Simulation summary

| Crystal | Symmetry | Functional | Density of states N(E) averaged over approximately EF ± 0.2 eV [states/eV per atom] |
|---|---|---|---|
| Al1 Pd7 | I4/mmm | r2SCAN | 1.024 |